Task: estimate the r2SCAN result for FeGe2 (I4/mcm).
Answer: magnetic moment 0.00 μB per atom